Calculated properties

- hexagonal GaN, (F_N–F_N) defect complex, charge +1, spin 1/2, about C1 symmetry, nucleus: F with 2 Ga at 1.88 to 2.11 Å, part of the defect, 2.91 Å from the atom with the most spin: PBEsol on HSE06 geometries (remark: this charge is never the stable one; in a test radical the isotropic part was over 25% off the all-electron value) ¹⁹F isotropic hfc constant 72.0 MHz, anisotropic ¹⁹F hyperfine constant b (A∥ = a + 2b) 27.0 MHz
- 4H-SiC (space group No. 186), (Ga_Si–F_i) defect complex, 4H polytype, charge -1, spin 1/2, on the hexagonal site of Si, about C1 symmetry, nucleus: F with 2 Si at 1.79 to 1.97 Å and 1 Ga at 1.95 Å, part of the defect, 2.25 Å from the atom with the most spin: DD-PBE0 on HSE06 geometries (remark: this charge is never the stable one) ¹⁹F isotropic hfc constant 173 MHz, anisotropic ¹⁹F hyperfine constant b (A∥ = a + 2b) 109 MHz, N↑ − N↓ in the atom's Voronoi cell 0.057 electrons
- diamond cubic Si (space group Fd-3m), Se on Si's site next to interstitial F, charge 0, spin 1/2, about Cs symmetry, nucleus: F with 1 Si at 1.62 Å, part of the defect, 3.13 Å from the atom with the most spin: HSE06 (remark: probably depends on the cell's size; sensitive to the k-mesh; in a test radical the isotropic part was over 25% off the all-electron value) ¹⁹F isotropic hfc constant 20.0 MHz, anisotropic ¹⁹F hyperfine constant b (A∥ = a + 2b) 4.11 MHz
- bixbyite In2O3 (space group Ia-3), Mo on In's site next to interstitial F, charge 0, spin 1, on the In site with 6 O at a mean 2.19 Å, about C1 symmetry, nucleus: F with 1 Mo at 2.07 Å, 2 In at 2.23 to 2.31 Å and 2 O at 2.33 to 2.37 Å, part of the defect, 2.07 Å from the atom with the most spin: HSE06 (remark: in a test radical the isotropic part was over 25% off the all-electron value) ¹⁹F isotropic hfc constant 4.79 MHz, anisotropic ¹⁹F hyperfine constant b (A∥ = a + 2b) 12.7 MHz
- monoclinic HfO2, (F_O–Lu_Hf) defect complex, charge +1, spin 1/2, on the O site with 3 Hf at a mean 2.08 Å, about C1 symmetry, nucleus: F with 2 Hf at 2.11 to 2.27 Å and 1 Lu at 2.22 Å, part of the defect, 2.8 Å from the atom with the most spin: HSE06 (remark: in a test radical the isotropic part was over 25% off the all-electron value) ¹⁹F isotropic hfc constant 0.21 MHz, anisotropic ¹⁹F hyperfine constant b (A∥ = a + 2b) 4.60 MHz
- monoclinic ZrO2 (space group No. 14), (F_O–Nb_Zr) defect complex, charge +1, spin 1/2, on the O site with 3 Zr at a mean 2.09 Å, about C1 symmetry, nucleus: F with 2 Zr at 2.15 to 2.28 Å and 1 Nb at 2.23 Å, part of the defect, 2.23 Å from the atom with the most spin: PBEsol on HSE06 geometries (remark: in a test radical the isotropic part was over 25% off the all-electron value) ¹⁹F isotropic hfc constant -1.94 MHz, anisotropic ¹⁹F hyperfine constant b (A∥ = a + 2b) 22.7 MHz
- cassiterite (SnO2), (Al_Sn–F_O) defect complex, charge +1, spin 1/2, about Cs symmetry, nucleus: F with 2 Sn at 2.18 to 2.19 Å and 1 Al at 2.21 Å, part of the defect, 2.98 Å from the atom with the most spin: r²SCAN on HSE06 geometries (remark: in a test radical the isotropic part was over 25% off the all-electron value) ¹⁹F isotropic hfc constant -7.42 MHz, anisotropic ¹⁹F hyperfine constant b (A∥ = a + 2b) 0.38 MHz
- HfZrO4 (space group No. 7), (F_O–Y_Zr) defect complex, polar orthorhombic phase, Hf and Zr in alternate (001) planes, charge +1, spin 1/2, on the O site with 1 Hf and 2 Zr at a mean 2.11 Å, about C1 symmetry, nucleus: F with 1 Hf at 2.17 Å, 1 Y at 2.20 Å, 1 Zr at 2.27 Å and 1 O at 2.41 Å, part of the defect, 3.18 Å from the atom with the most spin: HSE06 (remark: a lower, rearranged state exists; in a test radical the isotropic part was over 25% off the all-electron value) ¹⁹F isotropic hfc constant -0.82 MHz, anisotropic ¹⁹F hyperfine constant b (A∥ = a + 2b) 1.50 MHz
- zircon-type ZrSiO4, (F_O–N_O) defect complex, charge -1, spin 1/2, about Cs symmetry, nucleus: F with 1 Si at 1.67 Å and 2 Zr at 2.26 to 2.57 Å, part of the defect, 2.26 Å from the atom with the most spin: HSE06 (remark: this charge is never the stable one; in a test radical the isotropic part was over 25% off the all-electron value) ¹⁹F isotropic hfc constant -11.8 MHz, anisotropic ¹⁹F hyperfine constant b (A∥ = a + 2b) 16.2 MHz